Simulation summary

compound; system; method; remark; result
Mo(110) surface reaction step Al(CH3)2(s) + MoOF4(s) → Al(CH3)2F(s) + MoOF3(s), with (s) denoting an adsorbed surface species; -; harmonic transition-state theory on rev-vdW-DF2; "this method missed its lab check on barriers; a pose with a barely broken bond is lower; only an estimate, as no saddle converged"; log10 of the reverse rate coefficient in s⁻¹ per surface site at 300 °C, for unit coverages of the reacting species 3.6
dissociative splitting of I2(ads) to 2 I(ads) over Si-terminated NiSi2 (111); -; harmonic transition-state theory on r²SCAN+rVV10//rev-vdW-DF2; "the same calculation in rev-vdW-DF2 missed its lab check on barriers; no saddle was found on the path"; "log10 of the reverse rate coefficient in s⁻¹ per surface site at 300 °C, for unit coverages of the reacting species -5.5; log10 of the reaction probability per gas-surface collision at 300 °C 0.0"
Mo(HN(CH3)2)(NH)* dissociation to Mo(NH)* + HN(CH3)2* on β-Mo2N(001) (Mo/N-terminated); -; harmonic transition-state theory on r²SCAN+rVV10//rev-vdW-DF2; "the same calculation in rev-vdW-DF2 missed its lab check on barriers; the program warned about an electronic state"; log10 of the reverse rate coefficient in s⁻¹ per surface site at 300 °C, for unit coverages of the reacting species 5.4
reaction RuCp2* → Ru(Cp)* + (Cp)* on Ru(10-11); -; harmonic transition-state theory on RPBE//rev-vdW-DF2; the saddle is mainly another motion than the bond's breaking; "log10 of the reverse rate coefficient in s⁻¹ per surface site at 300 °C, for unit coverages of the reacting species -18.8; log10 of the reaction probability per gas-surface collision at 300 °C -16.5"
TiCl4(ads) + AlH3(ads) → AlH3Cl(ads) + TiCl3(ads) on Al-terminated γ-TiAl(110); -; harmonic transition-state theory on r²SCAN+rVV10//rev-vdW-DF2; "the same calculation in rev-vdW-DF2 missed its lab check on barriers; a bond is so stretched that an adsorbate may be little more than its pieces; the energy of spin polarization is rev-vdW-DF2's; the slab's lower magnetic state isn't used"; log10 of the reverse rate coefficient in s⁻¹ per surface site at 300 °C, for unit coverages of the reacting species 6.9
W(C2H5)F5(ads) → W(C2H4)F5(ads) + H(ads) on the W(110) surface; -; harmonic transition-state theory on rev-vdW-DF2; "this method missed its lab check on barriers; a bond is so stretched that an adsorbate may be little more than its pieces; only an estimate, as no saddle converged; a reactant or product has no intact minimum"; log10 of the reverse rate coefficient in s⁻¹ per surface site at 300 °C, for unit coverages of the reacting species 1.5
AlBrI3(ads) → AlBrI2(ads) + I(ads) on Al-terminated Al3Ta(110); -; harmonic transition-state theory on rev-vdW-DF2; "this method missed its lab check on barriers; an earlier saddle may be higher"; log10 of the reverse rate coefficient in s⁻¹ per surface site at 300 °C, for unit coverages of the reacting species 5.6
Rh(211) surface reaction step RhCl(PF3)2(s) + BH2(s) → Rh(PF3)2(s) + BH2Cl(s), with (s) denoting an adsorbed surface species; -; harmonic transition-state theory on RPBE//rev-vdW-DF2; "the barrier may be far too high, as the path may not begin at the reactant's lowest pose; the path may not begin at the reactant's pose; only an estimate, as no saddle converged; further bonds break past the saddle"; log10 of the reverse rate coefficient in s⁻¹ per surface site at 300 °C, for unit coverages of the reacting species 5.8
conversion of adsorbed Ti(N(CH3)2)2Cl2 and AlI3 species into adsorbed Ti(N(CH3)2)2Cl and AlClI3 species on Al3Ti(110) with Al termination; -; harmonic transition-state theory on RPBE//rev-vdW-DF2; "a bond is so stretched that an adsorbate may be little more than its pieces; the program warned about an electronic state; only an estimate, as no saddle converged; further bonds break past the saddle"; log10 of the reverse rate coefficient in s⁻¹ per surface site at 300 °C, for unit coverages of the reacting species 4.1
the reaction AlF2I* → AlF2* + I* on Al/Ir-terminated IrAl(110); -; harmonic transition-state theory on RPBE//rev-vdW-DF2; DFT didn't follow the whole path; "log10 of the reverse rate coefficient in s⁻¹ per surface site at 300 °C, for unit coverages of the reacting species 8.7; log10 of the reaction probability per gas-surface collision at 300 °C 0.0"
the reaction Ni(CH3CH(CH3)NCHCHNC(CH3)CH3)(iPr-dad)* → Ni(iPr-dad)* + CH3CH(CH3)NCHCHNC(CH3)CH3* on Ni/Si-terminated NiSi(111); iPr-dad: 1,4-diisopropyl-1,4-diazabutadiene; harmonic transition-state theory on optB88-vdW//rev-vdW-DF2; "the same calculation in rev-vdW-DF2 missed its lab check on barriers; the surface itself rearranges; close to its periodic image, so may depend on the cell's size; the barrier may be far too high, as the path may not begin at the reactant's lowest pose; no saddle was found on the path"; log10 of the reverse rate coefficient in s⁻¹ per surface site at 300 °C, for unit coverages of the reacting species -6.6
decomposition of SiH4* to SiH3* + H* over Co/Si-terminated CoSi(100) in the presence of preadsorbed atomic chlorine (8.5 atoms/nm²); slab cell with a surface area of 1.17 nm²; harmonic transition-state theory on RPBE//rev-vdW-DF2; the surface itself rearranges; "log10 of the reverse rate coefficient in s⁻¹ per surface site at 300 °C, for unit coverages of the reacting species 8.0; common logarithm of the reaction probability per surface collision from the gas phase at 300 °C, layer blocking not included -18.6"